formula & system & functional & remark & ΔE_v relative to wurtzite (anion alignment) [eV] & conduction band edge position relative to the wurtzite conduction band edge, aligned at the anions [eV] \\
\hline
zinc-blende-type AlN alloyed with Be and Ge at cation fractions of 16.7% and 16.7%, respectively & fully relaxed, single Al32Be8Ge8N48 SQS & HSE06 on r²SCAN+rVV10 geometries & not checked against measurements & -0.36 & -0.60 \\